Simulation summary

amorphous SiO2 with 4.1 OH per nm², etch step (*O)SiF3 + HF(g) + HF(g) → *OH + HF(g) + SiF4(g) (HF breaking the last Si-O back bond, with a second HF as the proton's relay; once the site has reacted with 2 HF), at a site where one Si atom starts bonded to F at 1.56, F at 1.57, F at 1.57, O at 1.60 Å, 1.45 nm² cell; r²SCAN+rVV10 (remark: one patch of a glass that a learned potential made; one site of one small amorphous model; the surface is metastable, as it has a lower form); change in zero-point energy from the adsorbed state to the transition state -0.06 eV; ΔZPE of the transition state relative to the separated reactants 0.09 eV; zero-point vibrational energy correction to the coadsorption energy of both reactants before reaction 0.15 eV; reaction ZPE change, ΔZPE_rxn (separated products minus separated reactants) 0.08 eV
H-terminated Si(100)-(2×1), one H per dimer atom, etch step (*Si)2(*SiH)SiF + HF(g) + HF(g) → (*Si)(*SiH)SiF2 + *SiH + HF(g) (HF breaking the Si-Si back bond, with a second HF as the proton's relay), 1.18 nm² cell; r²SCAN+rVV10; change in zero-point energy from the adsorbed state to the transition state -0.15 eV; ΔZPE of the transition state relative to the separated reactants 0.00 eV; zero-point vibrational energy correction to the coadsorption energy of both reactants before reaction 0.15 eV; reaction ZPE change, ΔZPE_rxn (separated products minus separated reactants) 0.02 eV